First-principles data

Q: What does r2SCAN give for B5N4As (I-4)?
A: The calculated smallest direct gap is 3.890 eV.